- ReMo₃S₈ [No. 44]: r2SCAN+rVV10 near-Fermi-level density of states (DOS, window half-width ≈ 0.4 eV) 0.229 states/eV per atom
- Zr2Mo5CrN8 [P2/m]: SCAN near-Fermi-level density of states (DOS, window half-width ≈ 0.4 eV) 0.446 states/eV per atom
- Hf₄CN₃ [No. 12], C2/m order with 38% unlike pairs: PBEsol near-Fermi-level density of states (DOS, window half-width ≈ 0.4 eV) 0.252 states/eV per atom, energy measured from that of the C2/m ordering with an unlike-pair fraction of 46% 7.137 meV atom⁻¹
- ZrTa₆C₇ [No. 166], +2% uniaxial strain along [0001], other dimensions held: PBEsol near-Fermi-level density of states (DOS, window half-width ≈ 0.4 eV) 0.303 states/eV per atom, ΔE vs. the undeformed cell 7.850 meV atom⁻¹, tension-positive uniaxial stress 11.05 GPa
- HfTi₃AlN₃ [No. 187], -1% uniaxial strain along [11-20]: PBE near-Fermi-level density of states (DOS, window half-width ≈ 0.4 eV) 0.274 states/eV per atom
- La₃Pt₂ [No. 148], on the lattice of La3Rh2: LAK near-Fermi-level density of states (DOS, window half-width ≈ 0.4 eV) 0.851 states/eV per atom
- ZrSi5C3Ge3 [P3m1]: PBE near-Fermi-level density of states (DOS, window half-width ≈ 0.4 eV) 0.255 states/eV per atom
- TaMo₃S₅Te₃ [No. 6], +1.6% uniaxial strain along [100]: r2SCAN+D3(BJ) near-Fermi-level density of states (DOS, window half-width ≈ 0.4 eV) 0.281 states/eV per atom
- TaPt₂Si₃ [No. 26]: LDA near-Fermi-level density of states (DOS, window half-width ≈ 0.4 eV) 0.284 states/eV per atom
- RuIr₃O₈ [No. 65]: SCAN near-Fermi-level density of states (DOS, window half-width ≈ 0.4 eV) 0.443 states/eV per atom
- CaMg₉Co₂ [No. 191]: r2SCAN+rVV10 near-Fermi-level density of states (DOS, window half-width ≈ 0.4 eV) 0.686 states/eV per atom
- ordered Zr₀.₅Hf₀.₅Si [No. 6], on the lattice of ZrTiSi2: rSCAN near-Fermi-level density of states (DOS, window half-width ≈ 0.4 eV) 0.240 states/eV per atom
- MoRu₁₁ [No. 155], +1% uniaxial strain along [1-100], other dimensions held: vdW-DF near-Fermi-level density of states (DOS, window half-width ≈ 0.4 eV) 0.933 states/eV per atom
- Pt₂Re₂SeTe₇ [No. 156]: rVV10 near-Fermi-level density of states (DOS, window half-width ≈ 0.4 eV) 0.648 states/eV per atom
- Ta10Ge3Si3 [Fmm2], +2.4% uniaxial strain along [100], other dimensions held: PBE near-Fermi-level density of states (DOS, window half-width ≈ 0.4 eV) 0.386 states/eV per atom, ΔE vs. the undeformed cell 9.678 meV atom⁻¹, tension-positive uniaxial stress 7.926 GPa
- Y₄Al₄Ge₃Si [No. 38]: PBEsol near-Fermi-level density of states (DOS, window half-width ≈ 0.4 eV) 0.304 states/eV per atom
- brownmillerite-type Sr₂Fe₂O₅ [No. 46], no spin: r2SCAN near-Fermi-level density of states (DOS, window half-width ≈ 0.4 eV) 0.869 states/eV per atom
- Mn₃Fe₉Co₄ [No. 47], +1.5% uniaxial strain along [001], other dimensions held: PBE near-Fermi-level density of states (DOS, window half-width ≈ 0.4 eV) 0.971 states/eV per atom, near-E_F spin polarization 15.35 %, highest spin magnetic moment among all atomic sites 2.465 μB, ΔE vs. the undeformed cell 2.050 meV atom⁻¹, tension-positive uniaxial stress 3.893 GPa
- ScMn₄Al₈ [No. 139]: PBEsol near-Fermi-level density of states (DOS, window half-width ≈ 0.4 eV) 0.670 states/eV per atom
- Hf3Si3As8 [Imm2]: LDA near-Fermi-level density of states (DOS, window half-width ≈ 0.4 eV) 0.406 states/eV per atom
- FeNi₂O₄ [No. 227]: revPBE (remark: doubtful) near-Fermi-level density of states (DOS, window half-width ≈ 0.4 eV) 0.756 states/eV per atom
- NbW3S7Se [P3m1]: GFN1-xTB (tight binding) near-Fermi-level density of states (DOS, window half-width ≈ 0.4 eV) 0.251 states/eV per atom, arithmetic mean of the Voigt and Reuss shear moduli 27.68 GPa, VRH-averaged elastic modulus E 71.88 GPa, C11 178.2 GPa, C12 37.55 GPa, C13 13.86 GPa
- ordered Ba₀.₇₅Sr₀.₂₅Si₂ [No. 65]: PBEsol+SOC near-Fermi-level density of states (DOS, window half-width ≈ 0.4 eV) 0.515 states/eV per atom
- CoPtPdMn [No. 47], -1.6% uniaxial strain along [010]: PBE near-Fermi-level density of states (DOS, window half-width ≈ 0.4 eV) 1.028 states/eV per atom, highest spin magnetic moment among all atomic sites 3.533 μB, ΔE vs. the undeformed cell 1.573 meV atom⁻¹, tension-positive uniaxial stress -2.249 GPa